Calculated properties

1. Sc solute atom at the [11̄0]-axis Σ11 symmetric tilt CSL boundary on the (113) plane of fcc Cu, substituting on the most compressed Cu site, one solute atom per 0.85 nm²: r2SCAN (remark: this method missed its lab check) E_seg relative to a substitutional site in bulk Cu (negative if bound) 0.03 eV